At the r2SCAN+U level, CrScF$_{5}$ (P$\bar{1}$) (remark: the magnetic order is undecided) shows a total magnetic moment per atom of 0.57 μB/atom.
According to r2SCAN+rVV10, CuNbSiSb (Pmmn) has a formation enthalpy of -0.21 eV per atom.
According to r2SCAN, CrB (Cmcm) has a formation enthalpy of -0.42 eV per atom. In the lab, it shows a formation enthalpy of -75.31 kJ/mol (298 K).
At the r2SCAN level, Co$_{3}$VY (Fm$\bar{3}$m) shows a formation enthalpy of 0.00 eV per atom.
At the r2SCAN level, GaNi$_{5}$Mn$_{2}$ (I4/mmm) shows a total magnetic moment per atom of 0.00 μB/atom.
At the PET-MAD, harmonic, on a structure that the potential relaxed and DFT didn't level, SnLa$_{2}$O$_{5}$ (C2/m) shows a MLIP-predicted lowest ω$_{opt}$(Γ) (< 0 if imaginary) of 95 1/cm, a highest Γ-point phonon frequency without LO-TO splitting (machine-learning potential) of 608 1/cm, a lowest vibrational wavenumber among modes that double the unit cell (machine-learned force field, negative when imaginary) of 45 1/cm, a frequency of the most unstable phonon mode with a machine-learned interatomic potential (negative, or 0 if all modes are stable) of 0 1/cm, a MLIP maximum phonon frequency of 622 1/cm and a ⟨ω$_{ph}$⟩ (ML potential) of 295 1/cm.
At the PBEsol+DMFT at 600 K with a fixed double counting, paramagnetic level, HfRu3 (Pm-3m) (double counting: fixed, bands: pbesol, kelvin: 600) shows a DMFT gap in the paramagnetic phase of 0.0 eV, an effective mass enhancement from dynamical mean-field theory of 1.20, a Sommerfeld parameter γ per f.u. in dynamical mean-field theory (DMFT) of 11.9 mJ/(mol K²), a largest long-lived local moment of the paramagnet along a single axis from dynamical mean-field theory of 0.18 μB and a maximum DMFT instantaneous local moment √⟨m_z²⟩ of 1.54 μB.
At the r2SCAN level, Mn$_{4}$V$_{2}$Si$_{5}$ (Ibam) shows a formation enthalpy of -0.43 eV per atom.